When O2 adsorbed on a free monolayer of MoS2 (coverage 0.72 per nm², intact) is calculated with RPBE-D3//r²SCAN+rVV10 (remark: not checked against measurements), the energy of adsorption, negative when adsorption is favorable is -0.09 eV.
We ran RPBE ΔSCF on r²SCAN+rVV10 geometries on a surface Ru atom (bonded to 6 Al and 4 Ru, and to W of the adsorbate; 0.4 Å below the adsorbate-free surface's top heavy atom) beside intact adsorbed WF6 on bare RuAl (110) substrate (1.00 nm⁻² coverage) (remark: its lab check passed, but had no case like this; partly dissociated, with a bond stretched by over 18%; at best metastable, as a reacted form is lower) and found that its ruthenium 3d5/2 core-electron binding energy shift (ΔCEBE) from the same level in the substrate is 0.46 eV.
We ran HSE06+rVV10 on r²SCAN+rVV10 geometries on one Re atom on a free-standing pristine MoS2 monolayer with the trigonal prismatic 1H structure (as adsorbed, periodic sheet model with 81 atoms) and found that its highest occupied eigenvalue aligned to the electrostatic vacuum potential on the atom's side is -5.43 eV and its ε_LUMO relative to E_vac on the atom's side is -4.28 eV.
We ran PBE0-D3(BJ)//ωB97X-D3(BJ) on gaseous SiFClI (name: chlorofluoroiodosilyl radical) (remark: not checked against measurements) and found that its IE_v is 8.99 eV, its vertical EA is 1.92 eV, its adiabatic electron affinity is 2.86 eV and its anion vertical detachment energy is 3.52 eV.
We ran r²SCAN + Landauer transport on the Σ21 (4-21)[11-2] symmetric tilt grain boundary in rock-salt TiC (remark: this method missed its lab check on pure metals' clean boundaries) and found that its RA is 12.4 fΩ m², its average reflection probability R is 80.0 % and its area-normalised Landauer conductance, G/A is 0.06447 ×10¹⁵ S/m².
When the recoil ejection of Ga(OH) from the surface of rearranged form of amorphous InGaZnO4 with OH (single trajectory, recoil energy 16.61 eV, whole Ga(OH) group kicked along the outward surface normal, 3 Ga–O bonds to the surface, group's Ga atom 2.48 Å below the topmost atom, 1.16 nm² cell, 0 K) is calculated with r²SCAN molecular dynamics (remark: may be off, as the trajectory didn't conserve energy well; a learned potential made the glass), the sum of the sphere-projected local magnetic moments on the Ga(OH) at 8.73 fs is 0.00 μ_B, the sum of the sphere-projected local magnetic moments on the Ga(OH) at 17.73 fs is 0.00 μ_B, the sum of the sphere-projected local magnetic moments on the Ga(OH) at 28.23 fs is 0.00 μ_B, the sum of the sphere-projected local magnetic moments on the Ga(OH) at 38.73 fs is 0.00 μ_B, the sum of the sphere-projected local magnetic moments on the Ga(OH) at 52.23 fs is 0.00 μ_B and the sum of the sphere-projected local magnetic moments on the Ga(OH) at 65.73 fs is 0.00 μ_B.
When the reaction Cl* + H* → HCl(g) (recombinative desorption) at the two atoms of one dimer (Si-Cl and Si-H) on H-terminated Si(001)-(2×1) apart from the reaction site, with one Sn atom in the nearest equivalent top-layer site not bonded to the reaction site (surface supercell of 2.36 nm²) is calculated with RPBE//r²SCAN+rVV10 (remark: not checked against measurements), the reaction energy to the separated products is 2.48 eV.
When the reaction N-H* + Si2Cl6 → N-Si(SiCl3)Cl2* + HCl (first ligand exchange; SiCl3 = trichlorosilyl) on α-cristobalite SiO2(101) with 4.9 NH2 per nm² (1.63 nm² cell) is calculated with transition-state theory on r²SCAN+rVV10 (remark: this method missed its lab check on barriers; a higher saddle may lie on the way; the products lie above the transition state; the surface is metastable, as it has a lower form), the common logarithm of the barrier-crossing frequency per free site, in s⁻¹, from the gas at 1 Torr and 300 °C is 3.5, the common logarithm of the barrier-crossing frequency per free site, in s⁻¹, from the gas at 1 Torr and 400 °C is 2.8, the log10 k (s⁻¹) for barrier crossing from the adsorbed state, 100 °C is 8.9, the log10 k (s⁻¹) for barrier crossing from the adsorbed state, 200 °C is 9.7, the log10 k (s⁻¹) for barrier crossing from the adsorbed state, 300 °C is 10.3 and the log10 k (s⁻¹) for barrier crossing from the adsorbed state, 400 °C is 10.6.